At the r²SCAN level, TiNiPdPt [I-4m2] shows a unscreened plasma energy of free electrons of 3.81 eV, a least unscreened plasma energy over polarisations of 3.56 eV, a lowest plasmon of 22.60 eV, a sunlight absorbed by an opaque piece of 41 %, a daylight through a 10 nm film of 9 % and a width of hyperbolic range of 0.00 eV.
According to r²SCAN, Mg₂TiZn₆ [P6/mmm, hexagonal] has a unscreened plasma energy of free electrons of 5.00 eV, a least unscreened plasma energy over polarisations of 4.90 eV, a lowest plasmon of 12.90 eV, a plasmonic quality −ε1/ε2 at 633 nm of 0.37, a sunlight absorbed by an opaque piece of 32 % and a daylight through a 10 nm film of 16 %.
According to r²SCAN, Ta2PdPt [Cmmm] has a unscreened plasma energy of free electrons of 6.30 eV, a least unscreened plasma energy over polarisations of 6.17 eV, a lowest plasmon of 14.23 eV, a plasmonic quality −ε1/ε2 at 633 nm of 0.35, a sunlight absorbed by an opaque piece of 36 % and a daylight through a 10 nm film of 20 %.
At the r²SCAN level, BaPd5Sb2 [Immm] shows a unscreened plasma energy of free electrons of 3.32 eV, a least unscreened plasma energy over polarisations of 2.62 eV, a lowest plasmon of 12.26 eV, a plasmonic quality −ε1/ε2 at 633 nm of 0.14, a sunlight absorbed by an opaque piece of 44 % and a daylight through a 10 nm film of 35 %.
At the r²SCAN level, MnNi₂Cu [P4/mmm, tetragonal] shows a unscreened plasma energy of free electrons of 5.63 eV, a least unscreened plasma energy over polarisations of 5.43 eV, a lowest plasmon of 13.25 eV, a plasmonic quality −ε1/ε2 at 633 nm of 0.17, a sunlight absorbed by an opaque piece of 40 % and a daylight through a 10 nm film of 27 %.
According to r²SCAN, HfCoNiGa [F-43m] has a unscreened plasma energy of free electrons of 3.50 eV, a lowest plasmon of 16.43 eV, a sunlight absorbed by an opaque piece of 52 %, a daylight through a 10 nm film of 20 % and a mean interband ε2 from 800 to 2500 nm of 12.
According to r²SCAN, Y₃N₂S [P3̄m1, trigonal] has a unscreened plasma energy of free electrons of 3.91 eV, a least unscreened plasma energy over polarisations of 2.06 eV, a lowest plasmon of 1.91 eV, an interband onset of 0.70 eV, a width of clear window above plasmon of 1.16 eV and a plasmonic quality −ε1/ε2 at 633 nm of 0.18.
At the r²SCAN level, Ti₃GaN [Pm3̄m, cubic] shows a unscreened plasma energy of free electrons of 1.90 eV, a lowest plasmon of 16.25 eV, a sunlight absorbed by an opaque piece of 47 %, a daylight through a 10 nm film of 17 % and a mean interband ε2 from 800 to 2500 nm of 29.
At the r²SCAN level, CuAg₂Zn₆ [Cmmm, orthorhombic] shows a unscreened plasma energy of free electrons of 7.63 eV, a least unscreened plasma energy over polarisations of 7.11 eV, a lowest plasmon of 11.06 eV, a plasmonic quality −ε1/ε2 at 633 nm of 1.1, a sunlight absorbed by an opaque piece of 20 % and a daylight through a 10 nm film of 24 %.
According to r²SCAN, Sc₅Pd₆Al [Immm, orthorhombic] has a unscreened plasma energy of free electrons of 4.84 eV, a least unscreened plasma energy over polarisations of 4.30 eV, a lowest plasmon of 11.72 eV, a plasmonic quality −ε1/ε2 at 633 nm of 0.72, a sunlight absorbed by an opaque piece of 37 % and a daylight through a 10 nm film of 55 %.
At the r²SCAN level, Sc₅AgGa₂ [I4/mcm, tetragonal] shows a unscreened plasma energy of free electrons of 1.64 eV, a least unscreened plasma energy over polarisations of 1.46 eV, a lowest plasmon of 13.43 eV, a plasmonic quality −ε1/ε2 at 633 nm of 0.55, a sunlight absorbed by an opaque piece of 43 % and a daylight through a 10 nm film of 45 %.
According to r²SCAN, LaAg₈Ga₄ [I4/mmm, tetragonal] has a unscreened plasma energy of free electrons of 5.01 eV, a least unscreened plasma energy over polarisations of 4.50 eV, a lowest plasmon of 10.11 eV, a plasmonic quality −ε1/ε2 at 633 nm of 0.72, a sunlight absorbed by an opaque piece of 30 % and a daylight through a 10 nm film of 25 %.
According to r²SCAN, Y₃NiZn [Fmmm, orthorhombic] has a unscreened plasma energy of free electrons of 2.65 eV, a least unscreened plasma energy over polarisations of 2.04 eV, a lowest plasmon of 12.68 eV, a plasmonic quality −ε1/ε2 at 633 nm of 0.32, a sunlight absorbed by an opaque piece of 41 % and a daylight through a 10 nm film of 30 %.
According to r²SCAN, La₃MgCu₂ [P4/mmm, tetragonal] has a unscreened plasma energy of free electrons of 3.96 eV, a least unscreened plasma energy over polarisations of 3.19 eV, a lowest plasmon of 10.85 eV, a plasmonic quality −ε1/ε2 at 633 nm of 0.40, a sunlight absorbed by an opaque piece of 39 % and a daylight through a 10 nm film of 29 %.
According to r²SCAN, Y₄Ru₂Rh [R3̄m, rhombohedral] has a unscreened plasma energy of free electrons of 3.81 eV, a least unscreened plasma energy over polarisations of 3.74 eV, a lowest plasmon of 11.22 eV, a plasmonic quality −ε1/ε2 at 633 nm of 0.28, a sunlight absorbed by an opaque piece of 42 % and a daylight through a 10 nm film of 32 %.
According to r²SCAN, Ti₂V₂Mo₃ [R3̄m, rhombohedral] has a unscreened plasma energy of free electrons of 4.64 eV, a least unscreened plasma energy over polarisations of 4.47 eV, a lowest plasmon of 10.51 eV, a sunlight absorbed by an opaque piece of 37 %, a daylight through a 10 nm film of 18 % and a width of hyperbolic range of 0.00 eV.
According to r²SCAN, Sc₄GeSiC₂ [P6̄m2, hexagonal] has a unscreened plasma energy of free electrons of 4.90 eV, a least unscreened plasma energy over polarisations of 0.91 eV, a lowest plasmon of 13.43 eV, a plasmonic quality −ε1/ε2 at 633 nm of 0.15, a sunlight absorbed by an opaque piece of 46 % and a daylight through a 10 nm film of 32 %.
At the r²SCAN level, Sc₄PtSnO [Cmcm, orthorhombic] shows a unscreened plasma energy of free electrons of 1.59 eV, a least unscreened plasma energy over polarisations of 1.05 eV, a lowest plasmon of 9.27 eV, a sunlight absorbed by an opaque piece of 51 %, a daylight through a 10 nm film of 28 % and a width of hyperbolic range of 0.00 eV.
At the r²SCAN level, ScMgRhIr [F4̄3m, cubic] shows a unscreened plasma energy of free electrons of 6.65 eV, a lowest plasmon of 12.44 eV, a plasmonic quality −ε1/ε2 at 633 nm of 0.42, a sunlight absorbed by an opaque piece of 36 %, a daylight through a 10 nm film of 34 % and a mean interband ε2 from 800 to 2500 nm of 21.
According to r²SCAN, ScNiZn [Cmcm] has a unscreened plasma energy of free electrons of 4.82 eV, a least unscreened plasma energy over polarisations of 4.28 eV, a lowest plasmon of 13.58 eV, a plasmonic quality −ε1/ε2 at 633 nm of 0.23, a sunlight absorbed by an opaque piece of 39 % and a daylight through a 10 nm film of 30 %.
At the r²SCAN level, CoMnN₂ [I4̄2d, tetragonal] shows a unscreened plasma energy of free electrons of 1.85 eV, a lowest plasmon of 10.16 eV, a sunlight absorbed by an opaque piece of 47 %, a daylight through a 10 nm film of 25 %, a width of hyperbolic range of 0.00 eV and a mean interband ε2 from 800 to 2500 nm of 31.
At the r²SCAN level, Ba₂PdPt₄Ga₃ [P4̄m2, tetragonal] shows a unscreened plasma energy of free electrons of 3.93 eV, a least unscreened plasma energy over polarisations of 2.10 eV, a lowest plasmon of 11.82 eV, a plasmonic quality −ε1/ε2 at 633 nm of 0.13, a sunlight absorbed by an opaque piece of 41 % and a daylight through a 10 nm film of 34 %.
At the r²SCAN level, Sc₂PdAl₈ [P4/mmm, tetragonal] shows a unscreened plasma energy of free electrons of 4.93 eV, a least unscreened plasma energy over polarisations of 3.21 eV, a lowest plasmon of 15.88 eV, a sunlight absorbed by an opaque piece of 41 %, a daylight through a 10 nm film of 15 % and a width of hyperbolic range of 0.00 eV.
According to r²SCAN, YNi₆P₄ [P6̄m2, hexagonal] has a unscreened plasma energy of free electrons of 3.37 eV, a least unscreened plasma energy over polarisations of 3.02 eV, a lowest plasmon of 20.03 eV, a sunlight absorbed by an opaque piece of 47 %, a daylight through a 10 nm film of 34 % and a width of hyperbolic range of 0.00 eV.
According to r²SCAN, Ag5Au5Sn2 [C2/m] has a unscreened plasma energy of free electrons of 6.27 eV, a least unscreened plasma energy over polarisations of 5.87 eV, a plasmonic quality −ε1/ε2 at 633 nm of 1.3, a sunlight absorbed by an opaque piece of 22 %, a daylight through a 10 nm film of 29 % and a width of hyperbolic range of 0.00 eV.
At the r²SCAN level, TbNiC₂ [Amm2, orthorhombic] shows a unscreened plasma energy of free electrons of 3.22 eV, a least unscreened plasma energy over polarisations of 2.00 eV, a lowest plasmon of 15.88 eV, an interband onset of 0.40 eV, a sunlight absorbed by an opaque piece of 58 % and a daylight through a 10 nm film of 35 %.
At the r²SCAN level, Au₂AlBi [R3̄m, rhombohedral] shows a unscreened plasma energy of free electrons of 7.47 eV, a least unscreened plasma energy over polarisations of 7.06 eV, a lowest plasmon of 9.74 eV, a plasmonic quality −ε1/ε2 at 633 nm of 0.68, a sunlight absorbed by an opaque piece of 26 % and a daylight through a 10 nm film of 17 %.
At the r2SCAN+rVV10 level, Ac2Rh2I [P-6m2] shows a unscreened plasma energy of free electrons of 2.03 eV, a least unscreened plasma energy over polarisations of 0.54 eV, a lowest plasmon of 11.45 eV, an interband onset of 0.58 eV, a sunlight absorbed by an opaque piece of 52 % and a daylight through a 10 nm film of 33 %.
According to r²SCAN, Sr₂Pt₄ZnSi₃ [P4̄m2, tetragonal] has a unscreened plasma energy of free electrons of 4.45 eV, a least unscreened plasma energy over polarisations of 3.28 eV, a lowest plasmon of 14.94 eV, a plasmonic quality −ε1/ε2 at 633 nm of 0.57, a sunlight absorbed by an opaque piece of 37 % and a daylight through a 10 nm film of 36 %.
According to r²SCAN, LaRu₃B₂ [P6/mmm, hexagonal] has a unscreened plasma energy of free electrons of 4.56 eV, a least unscreened plasma energy over polarisations of 4.16 eV, a lowest plasmon of 12.72 eV, a sunlight absorbed by an opaque piece of 41 %, a daylight through a 10 nm film of 33 % and a width of hyperbolic range of 0.00 eV.
According to r²SCAN, Hf₃Cu₂Ga₄ [C2/m, monoclinic] has a unscreened plasma energy of free electrons of 3.79 eV, a least unscreened plasma energy over polarisations of 3.12 eV, a lowest plasmon of 16.43 eV, a sunlight absorbed by an opaque piece of 48 %, a daylight through a 10 nm film of 28 % and a width of hyperbolic range of 0.00 eV.
At the r²SCAN level, HfZr₂Ir₂In₃ [Amm2, orthorhombic] shows a unscreened plasma energy of free electrons of 3.36 eV, a least unscreened plasma energy over polarisations of 2.16 eV, a lowest plasmon of 14.75 eV, a sunlight absorbed by an opaque piece of 41 %, a daylight through a 10 nm film of 18 % and a width of hyperbolic range of 0.06 eV.